Computed values

amorphous SiOCN with 11% H (modelled as Si40O40N18C10H14), reaction Si-C + H2S → Si-SH + H-C of one molecule with one Si-C bond, lowest found in a search over such bonds by rev-vdW-DF2 on r2SCAN+rVV10 geometries (remark: the same calculation in r2SCAN+rVV10 missed its lab check on reaction energies; the glass is a bond-switching model; includes a lasting rearrangement of the glass) => E(product) − E(empty glass) − E(free molecule) -2.02 eV
otherwise clean Si0.5Ge0.5(001)-(2×1) coherently strained to Si (−2.0% strain), reaction SiH2CH3* → SiH2* + CH3* (decomposition of an adsorbed fragment; the group's CH3 moves to a surface Si atom that is two bonds from its site, and its Si atom bonds to a surface Ge atom that is two bonds from its site) at the two atoms of one dimer (Si-SiH2CH3 and Si-H), cell cross-section 2.36 nm² parallel to the surface by RPBE//r2SCAN+rVV10 (remark: not checked against measurements; a state with two lone dangling bonds may have a lower, spin-polarized form; one random arrangement of the alloy; the reference surface relaxed to a lower form) => reaction energy 0.26 eV
organosilicate glass (SiCOH) with CH2 as a quarter of its bridges (modelled as Si32C16O48H32), reaction Si-C + HBr → Si-Br + H-C of one molecule with one Si-C bond, at one 1.87 Å bond picked for a low transition state, with the attacked Si bonded to 2 O and 2 C, and the leaving C to 2 H and 2 Si at angles of 109°, 110° and 111° to the bond by PBE0-D3(BJ) on r2SCAN+rVV10 geometries (remark: the same calculation in r2SCAN+rVV10 missed its lab check on reaction energies; the glass is a bond-switching model) => E(product) − E(empty glass) − E(free molecule) 0.04 eV
bare ZrN(100) surface, etch step XeF2(g) → 2 F (each on 1 Zr) + Xe (near the surface, with no covalent bond to it) (XeF2 breaking its Xe-F bond), simulation cell with a 1.36 nm² cross-section parallel to the surface by r2SCAN+rVV10 (remark: not checked against measurements; its electronic state is in doubt) => reaction energy referenced to the separated reactants -9.50 eV
surface reaction CH3OH* → CH3* + OH* on Rh(111) precovered with 1.9 (Cp)/nm², 1.57 nm² of surface per periodic cell by r2SCAN+rVV10//rev-vdW-DF2 (remark: not checked against measurements; the slab's lower magnetic state isn't used) => reaction energy with each species adsorbed separately -0.38 eV
the reaction CH3CHCH2* → CH3CHCH* + H* on Al/Cu-terminated η2-CuAl(001) (axes b < c < a) by RPBE//rev-vdW-DF2 (remark: not checked against measurements) => reaction energy with each species adsorbed separately 0.70 eV
hydroxylated rutile-SnO2(110) carrying 4.7 terminal OH nm⁻² and 4.7 bridging OH nm⁻², reaction O-H* + Sn(hmds)2 → O-Sn(hmds)* + SiMe3(NHSiMe3) (first ligand exchange; hmds = bis(trimethylsilyl)amido), cell cross-section 1.29 nm² parallel to the surface by HSE06-D3(BJ)//r2SCAN+rVV10 (remark: not checked against measurements; other bonds change too; sensitive to the slab's thickness) => net reaction energy including product desorption, from separated reactants to separated products -0.94 eV, reaction energy from separated reactants to adsorbed products, before desorption -1.98 eV, ΔE_des of the gaseous product 1.04 eV
clean (10-10)-oriented β-Si3N4 surface, etch step ClF3(g) → ClF2 (on 2 N) + F (on 1 Si), with the surface's N-Si and N-Si parted (ClF3 breaking its Cl-F bond), computational cell spanning 1.32 nm² in the surface plane by HSE06-D3(BJ)//r2SCAN+rVV10 (remark: not checked against measurements) => ΔE_rxn from isolated reactants to product -5.25 eV
CNH(a) → CN(a) + H(a) on the Pt(111) facet by optB88-vdW//rev-vdW-DF2 (remark: not checked against measurements) => reaction energy with each species adsorbed separately 0.63 eV
bare MgO(100), ligand transfer O* + PF5 → O-PF4* + F*, which hands F to a top Mg atom (originally bonded to 5 O), 1.41 nm² cell by RPBE//r2SCAN+rVV10 (remark: not checked against measurements; includes a rearrangement of the surface) => reaction energy referenced to the separated reactants 0.13 eV
(101)-oriented alpha-cristobalite SiO2 with a silanol number of 4.9 OH/nm2 (all single silanols), reaction O-AlBr2* + NH3 → O-AlBr(NH2)* + HBr (co-reactant's ligand exchange; following O-H* + AlBr3 → O-AlBr2* + HBr; the grafted Al is bonded to one O and one OH of the surface), calculated in a cell of 1.63 square nanometers by HSE06-D3(BJ)//r2SCAN+rVV10 (remark: not checked against measurements; other bonds change too) => reaction energy after byproduct desorption, relative to the separated reactants -0.62 eV
the reaction H2* → 2 H* on Al-terminated Ni2Al3(10-11) by rev-vdW-DF2 (remark: not checked against measurements) => reaction energy with each species adsorbed separately -0.80 eV
the reaction HCOOH* → HCO* + OH* on Ru(10-15) precovered with 1.2 chd per nm², 1.69 nm² cell, chd: 1,3-cyclohexadiene by r2SCAN+rVV10//rev-vdW-DF2 (remark: not checked against measurements) => reaction energy with each species adsorbed separately -0.96 eV
ScF3(100) slab at its fivefold-coordinated site, ligand transfer F* + HBr → Br* + HF, which hands Br to a top Sc atom (originally bonded to 5 F), simulation cell with a 1.62 nm² cross-section parallel to the surface by rev-vdW-DF2//r2SCAN+rVV10 (remark: not checked against measurements) => reaction energy ΔE = E(separated products) − E(separated reactants) 0.08 eV, reaction energy from the separated reactants to the adsorbed products, before desorption -0.22 eV, energy change on desorption of the gaseous product 0.30 eV
N2H4(ads) → NH2NH(ads) + H(ads) on Mo(110) at a N(CH3)2 precoverage of 2.7 nm⁻², 1.12 nm² of surface per periodic cell by rev-vdW-DF2 (remark: not checked against measurements) => reaction energy with each species adsorbed separately -1.45 eV
the reaction Al(C2H5)* → Al* + C2H5* on Al/Ru-terminated RuAl(110) by optB88-vdW//rev-vdW-DF2 (remark: this method puts whole depositions too far uphill) => reaction energy with each species adsorbed separately 0.29 eV
SiH3CH3* → SiH2CH3* + H* on the Si-terminated NbSi2(10-12) surface with 3.9 N(CH3)2/nm² preadsorbed, 1.53 nm² of surface per periodic cell by RPBE//rev-vdW-DF2 (remark: not checked against measurements; an adsorbed state may be short-lived; the surface itself rearranges) => reaction energy with each species adsorbed separately 0.06 eV
the reaction Co(CO)3(NO)* → Co(CO)3* + NO* on Co/Si-terminated CoSi2(110) by RPBE//rev-vdW-DF2 (remark: this method puts whole depositions too far uphill; a bond is so stretched that an adsorbate may be little more than its pieces; a ligand is bound by another atom than usual) => reaction energy with each species adsorbed separately -0.86 eV
RuH(PF3)2* → RuH(PF3)* + PF3* on the (110) face of CsCl-type RuSi, Ru/Si-terminated, with an Si precoverage of 12.3 per nm², 0.97 nm² of surface per periodic cell by r2SCAN+rVV10//rev-vdW-DF2 (remark: this method puts whole depositions too far uphill; the surface itself rearranges) => reaction energy with each species adsorbed separately 0.28 eV
non-crystalline SiCN hydrogenated to 21 at.% H (cell formula Si46N32C26H28), reaction Si-C + H2 → Si-H + H-C of one molecule with one Si-C bond, scission of one 2.09 Å bond chosen for its low-lying transition state, with 2 N and 2 C around the attacked silicon and 1 H and 3 Si around the leaving carbon, whose other bonds lie 101°, 111° and 129° from it by r2SCAN+rVV10 (remark: this method missed its lab check on reaction energies; the glass is a bond-switching model; this glass's gap and easiest reactions may be those of defects) => E(product) − E(empty glass) − E(free molecule) -0.52 eV
LaF3(0001) slab, ligand transfer F* + B(NMe2)3 → NMe2* + BF(NMe2)2, which hands NMe2 to a top La atom (originally bonded to 9 F), simulation cell with a 1.33 nm² cross-section parallel to the surface by HSE06-D3(BJ)//r2SCAN+rVV10 (remark: not checked against measurements; other bonds change too) => reaction energy ΔE = E(separated products) − E(separated reactants) 1.10 eV, reaction energy from the separated reactants to the adsorbed products, before desorption 0.55 eV, energy change on desorption of the gaseous product 0.55 eV
NiSi(010) surface step SiH3F(ad) → SiH2F(ad) + H(ad) (Ni/Si-terminated, cell edges b < a < c) by RPBE//rev-vdW-DF2 (remark: not checked against measurements; a bond is so stretched that an adsorbate may be little more than its pieces) => reaction energy with each species adsorbed separately -0.55 eV
MoOCl3(ads) → MoOCl2(ads) + Cl(ads) on Mo3Si(110) (Si termination, Si precoverage 17.7 nm⁻²), 1.35 nm² of surface per periodic cell by optB88-vdW//rev-vdW-DF2 (remark: this method puts whole depositions too far uphill; the surface itself rearranges; an adsorbed state may be short-lived; the search may have missed a lower arrangement of the layer) => reaction energy with each species adsorbed separately -0.36 eV
Si3H8* → SiH3SiH2* + SiH3* on tetragonal MoSi2(112) (Si-terminated) with 14.5 F/nm² preadsorbed, 1.24 nm² of surface per periodic cell by rev-vdW-DF2 (remark: not checked against measurements; the surface itself rearranges; the layer rearranges into a lower form than its reference; the layer rearranges into a higher form than its reference, and a lower one may exist; an adsorbed state may be short-lived; the layer has a lower arrangement that the search missed; may include a further rebuilding of the surface) => reaction energy with each species adsorbed separately 0.70 eV
bare Cu(110), reaction SiH2Cl2 → SiH2Cl* + Cl* (dissociative adsorption), 1.08 nm² cell by r2SCAN+rVV10 (remark: not checked against measurements; other bonds change too) => energy of reaction, from isolated reactants to product -2.44 eV
reaction Si3H8* → SiH3SiH2SiH2* + H* on Si-terminated MnP-type RhSi(011) (axes b < a < c) precovered with 4.4 PF3 per nm², 1.58 nm² of surface per periodic cell by rev-vdW-DF2 (remark: not checked against measurements; it may split as it lands) => reaction energy with each species adsorbed separately -0.45 eV
TaCl dissociation (TaCl* → Ta* + Cl*) on Al3Ta(110), Al terminated, at an Al precoverage of 17.2 per nm², 1.4 nm² of surface per periodic cell by rev-vdW-DF2 (remark: this method puts whole depositions too far uphill; the surface itself rearranges; an adsorbed state may be short-lived) => reaction energy with each species adsorbed separately 1.25 eV
4H-SiC(000-1), with one H on each top C atom, etch step (*Si)3CH + F(g) → (*Si)3C• + HF(g) (F• taking H), 0.98 nm² cell by HSE06-D3(BJ)//r2SCAN+rVV10 (remark: not checked against measurements; on the hexagonally stacked one of this polytype's two terraces) => reaction energy ΔE = E(separated products) − E(separated reactants) -1.49 eV, reaction energy from the separated reactants to the adsorbed products, before desorption -1.91 eV, energy change on desorption of the gaseous product 0.41 eV
W(110) + 0.9 I nm⁻² (terrace), etch step *W + *I → WI(g) (the W is an adatom, and takes I from the terrace), simulation cell with a 1.13 nm² cross-section parallel to the surface by RPBE//r2SCAN+rVV10 (remark: not checked against measurements; the open-shell product is less sure) => ΔE_rxn including desorption of the products 6.42 eV, energy change on desorption of the gaseous product 6.27 eV
the reaction Hf(NH3)I4* → Hf(NH2)I4* + H* on Hf/N-terminated HfN(100) by rev-vdW-DF2 (remark: this method puts whole depositions too far uphill) => reaction energy with each species adsorbed separately -0.41 eV
hydroxylated α-Al2O3(0001), with 15.3 bridging OH per nm², reaction O-H* + O-Ga(OH)2* → (O)2Ga(OH)* + H2O (condensation; following O-H* + GaMe3 → O-GaMe2* + CH4 and then O-GaMe2* + H2O → O-GaMe(OH)* + CH4 and then O-GaMe(OH)* + H2O → O-Ga(OH)2* + CH4; the grafted Ga is bonded to one O and one OH of the surface), calculated in a cell of 1.37 square nanometers by rev-vdW-DF2//r2SCAN+rVV10 (remark: not checked against measurements) => energy of reaction including desorption of the gaseous product 1.12 eV, best-site reaction energy to the separated products 0.36 eV, ΔEr to the adsorbed state, before desorption 0.32 eV, energy required to desorb the gaseous product 0.80 eV
Si(111) whose top-layer Si atoms each carry one Cl, etch step (*Si)3SiCl + F(g) → Si-F-Si, with the radical bridging the two atoms whose bond has parted (F• breaking the Si-Si back bond), simulation cell with a 1.15 nm² cross-section parallel to the surface by HSE06-D3(BJ)//r2SCAN+rVV10 (remark: not checked against measurements; its electronic state is in doubt) => reaction energy referenced to the separated reactants -2.12 eV